Simulation summary

Task: estimate the r2SCAN result for monoclinic BaCoTe2O8 (C2/m).
Answer: closest atom–atom distance 1.824 Å

Q: What does HISS give for a thin (100)-oriented layer of Ti6RuFe (~11 Å thick ({110} of the parent tetragonal lattice), outermost Fe replaced by Mn)?
A: The density of electronic states g(E) within roughly 0.2 eV on either side of the Fermi level is 0.753 states/eV per atom.

Task: estimate the MACE-MPA-0 (machine-learned potential) result for iridium at the titanium position (Ir_Ti) in 1T-titanium ditelluride (P-3m1) (1/9 substitution) (remark: doubtful: it includes the strain energy of another functional's geometry).
Answer: substitutional energy 1.80 eV

Task: estimate the OFR2 result for tetragonal Ti2MoAl (P4/mmm).
Answer: density of electronic states g(E) within roughly 0.2 eV on either side of the Fermi level 0.654 states/eV per atom and average v_F 3.609 10⁵ m/s